Simulation summary

formula; case; theory; remark; stable charge across the gap of Si0.5Ge0.5 [e]
Si dangling bond (backed by two Si and one Ge) with As in place of the Si near the interface of SiO2 on Si0.5Ge0.5(001) strained to Si; 0.8 Å into the Si0.5Ge0.5 from interface 2; r2SCAN; "one site in one model; shallow levels aren't counted"; 0.00